Simulation summary

PET-OMAD-S (machine-learned potential) run on Sr4Ir4Ga2SnGe [I4mm] finished: formation energy from the elements = -0.5 eV/atom
HISS run on Mg2V2O7 [P-1], -1% uniaxial strain along [010] (remark: doubtful: the cell isn't fully relaxed) finished: calculated energy band gap = 5.4 eV